First-principles data

Q: What does r2SCAN meta-GGA give for IrTc₆Si (space group P6̄m2)?
A: The formation energy is -0.2 eV atom⁻¹.

Q: What does Boltzmann equation in PET-MAD, on a structure that the potential relaxed and DFT didn't give for BeAl2O4 (space group Pnma) (temperature: 300)?
A: The Tr(κ_L)/3 at 300 K (BTE, ML interatomic potential) is 25.96 W/m·K, the κ_L along the highest-κ_L direction (BTE, MLIP, 300 K) is 30.62 W/m·K, the lowest directional lattice thermal conductivity at 300 K from the Boltzmann transport equation with a machine-learning interatomic potential is 18.80 W/m·K, the ratio of largest to smallest principal lattice thermal conductivity at 300 K from the phonon Boltzmann equation with a machine-learnt potential is 1.63, the isotopically pure mean κ_L at 300 K (MLIP, BTE) is 25.99 W/m·K and the MLIP-BTE average phonon linewidth normalized by frequency at 300 K is 0.66 %.
When it is measured, the thermal conductivity is 23 W/(m K) (single crystal, undoped).

Task: estimate the Boltzmann equation in PET-MAD, on a structure that the potential relaxed and DFT didn't result for Lu2MoO6 (space group P2/c) (temperature: 300).
Answer: Tr(κ_L)/3 at 300 K (BTE, ML interatomic potential) 3.39 W/m·K, κ_L along the highest-κ_L direction (BTE, MLIP, 300 K) 3.63 W/m·K, lowest directional lattice thermal conductivity at 300 K from the Boltzmann transport equation with a machine-learning interatomic potential 3.02 W/m·K, ratio of largest to smallest principal lattice thermal conductivity at 300 K from the phonon Boltzmann equation with a machine-learnt potential 1.20, isotopically pure mean κ_L at 300 K (MLIP, BTE) 3.40 W/m·K and MLIP-BTE average phonon linewidth normalized by frequency at 300 K 2.36 %

Task: estimate the r2SCAN meta-GGA result for Cd₃YBaLiSb₄ (space group P2₁/m).
Answer: formation energy -0.7 eV atom⁻¹

Q: What does r2SCAN meta-GGA give for AlLaN₂ (space group P3₁21)?
A: The formation energy is -1.6 eV atom⁻¹.

Q: What does r2SCAN meta-GGA give for Fe2GaAl2Te2 (space group P-3m1) (remark: the magnetic order is undecided)?
A: The net magnetization is 0.0 Bohr magnetons per atom.

Task: estimate the r2SCAN meta-GGA result for IrK₃B (space group P4/nmm).
Answer: mean atomic volume 41 Å^3/atom

Q: What does HSE06 hybrid DFT give for NbGaBa₂N₄ (space group Cmc2₁)?
A: The computed electronic band gap is 3.1 eV.

Q: What does Boltzmann equation in r²SCAN+U give for NaFePtO4 (space group P21/c) (remark: without scattering by spins)?
A: The lattice thermal conductivity anisotropy κ_max/κ_min at 300 K (r2SCAN+U) is 1.5, the lowest directional κ_L at 300 K (r²SCAN+U) is 6.90 W/m·K and the directionally averaged κ_L at 300 K (BTE, r2SCAN+U) is 8.35 W/m·K.

Q: What does r²SCAN+U give for NiKO₂ (space group Pbca)?
A: The formation energy is -1.2 eV atom⁻¹.

Task: estimate the r2SCAN meta-GGA result for HfSnB₂O₆ (space group P1̄).
Answer: bulk modulus K 61 GPa

Q: What does DFT-LDA give for Pt₂BaB₂ (space group I4/mmm)?
A: The shear modulus μ is 61 GPa and the E-modulus is 155 GPa.